First-principles data

Within r2SCAN, a (011̄2)-oriented surface of Al₇Cu₂Y₃ (R3̄m) is found to have a work function of 3.79 eV. The (110) surface of TiAu4 (I4/m) was studied in r2SCAN, where its work function equals 4.98 eV. A (110)-oriented surface of AlTa₃ (Cmcm) was studied in r²SCAN+rVV10, where its work function equals 4.23 eV. Within r²SCAN+rVV10, the (110) surface of Au7Hg (Fm-3m) is found to have a work function of 4.94 eV. A (303̄1)-oriented surface of Pt₅Ba (P6/mmm) was studied in r2SCAN, where its work function equals 4.18 eV. A (202̄1)-oriented surface of Ir₂MoTi₃ (P3̄m1) was studied in r2SCAN, where its work function equals 3.92 eV. Within r²SCAN+rVV10, a (331)-oriented surface of L21 AlNbRu₂ is found to have a work function of 4.47 eV. Within r2SCAN, a (103)-oriented surface of Sc₃AsS₂ (Immm) is found to have a work function of 3.11 eV. Within r2SCAN, a (110)-oriented surface of RhMn₂Ti₃ (P4/mmm) is found to have a work function of 4.39 eV. A (110)-oriented surface of TaBaO₃ (Pm3̄m) was studied in r²SCAN+rVV10, where its work function equals 3.27 eV. Within r2SCAN, the (201) surface of BaPdSi (P213) is found to have a work function of 3.01 eV. Within r2SCAN, a (211)-oriented surface of GaPtZr₄ (P4/mcc) is found to have a work function of 4.04 eV. Within r2SCAN, a (110)-oriented surface of InNa (Fd3̄m) is found to have a work function of 3.31 eV. A (102̄)-oriented surface of Sn₃SbSe₆ (P2₁/m) was studied in r²SCAN+rVV10, where its work function equals 4.97 eV. A (321)-oriented surface of W₅Ge₃ (I4/mcm) was studied in r2SCAN, where its work function equals 4.52 eV. A (311̄)-oriented surface of Ni₃Fe₂ (C2/m) was studied in r2SCAN, where its work function equals 4.91 eV.